Computed values

reaction MoCpN* → MoN* + (Cp)* on Mo(111) by optB88-vdW//rev-vdW-DF2 (remark: this method puts whole depositions too far uphill) => surface reaction energy ΔE, each adsorbate in its own cell 0.39 eV
H_i in amorphous InGaZnO4 with a low mass density of 5.24 g/cm³, 168-atom supercell, sample 6 by r2SCAN (remark: a learned potential made the glass; the activation energy is too high, to judge by measurements) => long-range migration barrier from the lowest-energy site, charge state +1 1.45 eV
clean (0001) surface of ruthenium, reaction HfCp(NMe2)3 → C11H22HfN3* + H* (by C-H scission; HfCp(NMe2)3 = (cyclopentadienyl)tris(dimethylamido)hafnium) at a full inhibitor layer of butanoic acid (bound by nPrCOOH → C4H7O2* + ½ H2; 6.3 per nm²), less one molecule per cell,, in-plane cell area 1.57 nm², pressure of the gas 10 Pa by transition-state theory on rev-vdW-DF2//r²SCAN+rVV10 (remark: not checked against measurements; from a constrained structure, not a true saddle; with estimated vibrations) => Arrhenius activation energy of the reaction from the adsorbed state at 250 °C 5.26 eV, log10(k/s⁻¹) from the adsorbed state at 250 °C -42.3, base-10 logarithm of the reactive sticking coefficient, 250 °C -57.6
K adatom on free-standing 1L 1H-WS2 with one top-face S atom exchanged for O, adsorbed from below by r²SCAN+rVV10 => QTAIM charge of K 0.91 e, shortest K-S distance 3.09 angstrom
the aqueous reaction HF + SiF(SiH3)3 → SiF2(SiH3)2 + SiH4, undissociated molecules at 1 mol/L in pure water, no explicit solvent by DLPNO-CCSD(T)/CBS//B3LYP-D4 plus ωB97M-V/SMD solvation (remark: checked against only a few measurements; the continuum hydrates HF too weakly) => reaction Gibbs energy ΔrG at 25 °C -124.0 kJ/mol
vacant O site in amorphous In–Ga–Zn oxide (In:Ga:Zn = 2:3:1), sample-averaged by HISS + transition-state theory with r²SCAN prefactors (remark: a learned potential made the glass; not checked against measurements) => activation energy for defect diffusion (charge +2, 100–400 °C) 1.63 eV
single krypton atom on a perfect, unsupported hexagonal SiO2 double layer by HSE06-D3(BJ) on r²SCAN+rVV10 geometries (remark: r2SCAN+rVV10 missed its lab check on the few such cases measured) => adsorption energy at the physisorption minimum (negative for binding) -0.156 eV, E_ads at the in-pore minimum (free-gas reference, negative if exothermic) 0.374 eV
amorphous GaZnO_x (Ga/Zn = 1/2), H atom (neighbours Ga at 1.55 Å (which has 3 O); nearest O at 2.65 and 2.82 Å) at an O vacancy holding one H (charge 0; as H on metal; the missing O was bonded to 3 Ga; nearest metals Ga at 1.7 Å, Ga at 1.9 Å, Ga at 2.1 Å, Zn at 2.6 Å and Zn at 3.4 Å) by HSE06 on r²SCAN geometries (remark: a learned potential made the glass; it may ionize in a larger cell; this form is never the stable one in HSE06) => s contribution to the local spin moment in the PAW sphere 0.013 electrons
amorphous In-Ga-Zn oxide (In:Ga:Zn = 1:2:1), In atom (bonded to 6 O; 3.89 Å from the defect) at interstitial H (charge -1; as H on metal; nearest metals Zn at 1.6 Å, Ga at 1.8 Å, In at 3.1 Å, Ga at 3.2 Å and Ga at 3.2 Å) by r2SCAN (remark: not checked against measurements; a learned potential made the glass; usually not the lowest form at this charge; without the cell's charged background, about 0.2 eV higher per unit of positive charge; with the core hole its sign may differ) => initial-state contribution to the In 1s binding energy shift from the average over In atoms in the defect-free film -0.18 eV, initial-state ΔBE(In 1s) vs. the same atom without the defect -0.25 eV
free pair of neutral sodium atoms, lowest-energy state found, with respect to the isolated atoms by scalar-relativistic ωB97M-V (remark: not checked against measurements) => potential energy of interaction with the atoms 0.35 Å apart 847.3 eV, potential energy of interaction with the atoms 0.4 Å apart 598.8 eV, potential energy of interaction with the atoms 0.45 Å apart 436.1 eV, potential energy of interaction with the atoms 0.5 Å apart 327.4 eV, potential energy of interaction with the atoms 0.6 Å apart 202.6 eV, potential energy of interaction with the atoms 0.7 Å apart 141.0 eV
Al1 Ni3 in #221, Cl_{i} center, most stable position, Cl coordination: 6 Ni by r2SCAN (remark: run without spin, though r2SCAN would give the crystal moments) => minimum Cl-Ni distance 1.99 angstrom, distance from Cl to the nearest ideal Ni lattice site 1.58 angstrom
surface reaction NH3_ads → NH2_ads + H_ads on single-crystal Pt(111) by r²SCAN+rVV10//rev-vdW-DF2 (remark: the same calculation in rev-vdW-DF2 missed its lab check) => activation barrier relative to the adsorbed reactant 1.41 eV, apparent activation energy relative to the gas-phase reactant 0.05 eV
BH3 on clean Rh(111), coverage 1.01 × 10¹⁴ cm⁻², molecular state by r²SCAN+rVV10 => minimum B-Rh distance between adsorbate B and surface Rh 2.08 angstrom, minimum H-Rh distance between adsorbate H and surface Rh 1.78 angstrom, largest Δd(B-H) on adsorption 0.136 angstrom
alpha-quartz SiO2, K_{i}-B_{Si} pair, C1 geometry, q = 0 by r2SCAN (remark: the structure may be metastable in r2SCAN) => mean B–O distance (defect B to 2 O neighbours) 1.432 angstrom, net μ_spin 0 μB
iridium adatom on the (311) face of fcc iridium, unreconstructed by PBEsol + transition-state theory with r²SCAN vibrations (remark: the same calculation in r2SCAN missed its lab check) => log10 D of the defect itself, not weighted by its concentration, in cm²/s at 300 °C along [0-11] -11.5, log10(δD_s / cm³ s⁻¹) at 100 °C along [0-11] -32.2, log10(δD_s / cm³ s⁻¹) at 300 °C along [0-11] -24.6, log10(δD_s / cm³ s⁻¹) at 400 °C along [0-11] -22.5
SiO2 on 4H-SiC(11-20), O vacancy (charge +1; spin moment 1 μB; 0.6 Å into the amorphous SiO2 from the interface; nearest its centre are C at 1.7 Å, Si at 2.2 Å and O at 2.3 Å) in a stack by PBEsol on HSE06 geometries (remark: atoms' shifts narrowly missed their lab check; one small model of the interface) => initial-state C 1s binding energy shift due to the defect, for a single atom 1.7 Å from the defect centre -0.69 eV, initial-state Si 2p binding energy shift due to the defect, for a single atom 2.2 Å from the defect centre 0.58 eV, initial-state O 1s binding energy shift due to the defect, for a single atom 2.3 Å from the defect centre 0.91 eV, average initial-state O 1s BE shift due to the defect for 2 atoms 2.5 Å from its center 0.54 eV, initial-state Si 2p binding energy shift due to the defect, for a single atom 2.7 Å from the defect centre 1.26 eV, initial-state Si 2p binding energy shift due to the defect, for a single atom 2.8 Å from the defect centre 0.34 eV